Simulation summary

## Na2Ga2O2SSe in Pm, +1% biaxial strain in the (001) plane
GW (G₀W₀@PBE) results
theoretical E_gap: 3.99 eV

## ordered In₀.₂Al₀.₈P in Imm2, No. 44
DFT (r2SCAN) results
theoretical Eg^dir: 1.740 eV